First-principles data

TiTeS in P3m1
functional: r²SCAN+rVV10
remark: metallic, and in good metals electrons carry most of the heat
K/G: 1.53
P-wave velocity V_P: 3.56 km/s
transverse elastic wave velocity v_t: 2.10 km/s
average elastic wave velocity v_m: 2.33 km/s
Debye temperature θ_D: 242 K
κ_ph,min: 0.53 W/m·K